Hf<sub>2</sub>VPd<sub>2</sub>Ni<sub>2</sub>As<sub>4</sub> (Pm, no. 6), Zn-for-Pd substitution (10-fold site), 1 of 6 replaced by vdW-DF2 (remark: doubtful: it includes the strain energy of another functional's geometry) => ΔE<sub>sub</sub> 1.1 eV
ordered Ta<sub>0.8</sub>Nb<sub>0.2</sub>N (Cm, no. 8), Hf-for-Ta substitution (site 3 of 4), 1 of 12 replaced by AM05 (remark: doubtful: it includes the strain energy of another functional's geometry) => ΔE<sub>sub</sub> -0.3 eV